Task: estimate the r2SCAN0 result for Ca7Mg16BeF48 [Pm, #6].
Answer: net magnetization 0.00 μB/atom

Q: What does r2SCAN give for CoRu7 [P-6m2, #187]?
A: The net magnetization is 0.00 μB/atom.

Task: estimate the r2SCAN+D4 result for YAlI2Br4 [P-1, #2].
Answer: net magnetization 0.00 μB/atom

Q: What does r2SCAN give for CsZr2N3 [P-6m2]?
A: The net magnetization is 0.00 μB/atom.

Q: What does r2SCAN give for ZnCl2 [P-3m1, #164]?
A: The net magnetization is 0.00 μB/atom.

Task: estimate the r2SCAN result for Ti3TaO3N [Amm2, #38].
Answer: net magnetization 0.00 μB/atom

Q: What does PBEsol give for Ni2Ge [P-62m, #189]?
A: The net magnetization is 0.00 μB/atom.

Task: estimate the HSEsol result for Mg6Cd6Sn12P23I [P1, #1].
Answer: net magnetization 0.00 μB/atom

Task: estimate the r2SCAN result for Pt2GeSb [Pmmn, #59].
Answer: net magnetization 0.00 μB/atom

Task: estimate the r2SCAN+rVV10 result for K29Li3Si32 [R-3, #148].
Answer: net magnetization 0.00 μB/atom

Task: estimate the r2SCAN+U result for Li2Ni31O32 [R-3m, #166].
Answer: net magnetization 0.03 μB/atom

Task: estimate the r2SCAN result for Ru2TiAl [I4/mmm, #139].
Answer: net magnetization 0.00 μB/atom